First-principles data

r2SCAN+rVV10 gives Tl<sub>3</sub>Tb<sub>2</sub>YTe<sub>6</sub> [C2/m, No. 12] an electron effective mass along [100] of 0.40 m0, an effective electron mass in the b direction of 0.40 m0 and an effective mass of electrons along the ab-plane normal of 5.2 m0.
r2SCAN+rVV10 gives NbOCl<sub>2</sub> [C2/m, No. 12] an effective electron mass in the b direction of 0.42 m0, a m<sub>e</sub>* at 7° from the ab-plane normal of 1.5 m0 and an electron m* at 7° relative to the a axis of 6.0 m0.
r²SCAN predicts that BiZnF<sub>5</sub> [C2/c, No. 15] has a m<sub>e</sub>*[001] of 0.44 m0, a m<sub>e</sub>* (⊥ bc) of 0.88 m0 and an effective electron mass in the b direction of 1.0 m0.
r2SCAN+rVV10 predicts that UPm$_2$Rb$_2$S$_6$ [C2/m, #12] has an electron effective mass along [100] of 12 m0 and an effective electron mass in the b direction of 23 m0.
r²SCAN predicts that Rb<sub>3</sub>AgSi<sub>4</sub> [Pmmn, No. 59] has a m<sub>e</sub>*[001] of 0.43 m0, an electron effective mass along [100] of 0.63 m0 and an effective electron mass in the b direction of 0.88 m0.
r2SCAN+rVV10 predicts that MgGa2S4 [R-3m] has an electron mass m* in the basal (ab) plane of 0.20 m0 and a m<sub>e</sub>*[001] of 0.37 m0.
r2SCAN+rVV10 gives C10H6N2S2 [C2/c] a m<sub>e</sub>*[001] of 0.56 m0, an effective electron mass in the b direction of 1.1 m0 and a m<sub>e</sub>* (⊥ bc) of 3.7 m0.
r2SCAN+rVV10 gives Cs3NaTh2S6 [C2/m] an electron m* at 10° relative to the a axis of 0.63 m0, an effective electron mass in the b direction of 0.78 m0 and a m<sub>e</sub>* at 10° from the ab-plane normal of 0.93 m0.
r²SCAN gives Cs<sub>2</sub>LiCu<sub>3</sub>F<sub>12</sub> [R-3m, No. 166] an electron mass m* in the basal (ab) plane of 11 m0.
r2SCAN+U predicts that Zn<sub>3</sub>Mn<sub>6</sub>O<sub>16</sub> [P2<sub>1</sub>, No. 4] has an effective electron mass in the b direction of 13 m0, an effective mass of electrons at an angle of 6° to [101] of 22 m0 and an effective mass of electrons at an angle of 6° to [10−1] of 26 m0.
r²SCAN gives NbCu$_2$NdSr$_2$O$_8$ [I4/mcm] an electron mass m* in the basal (ab) plane of 0.73 m0 and a m<sub>e</sub>*[001] of 7.4 m0.
r²SCAN predicts that Cs<sub>4</sub>KLiGa<sub>2</sub>F<sub>12</sub> [R-3m, No. 166] has an electron mass m* in the basal (ab) plane of 0.51 m0 and a m<sub>e</sub>*[001] of 0.48 m0.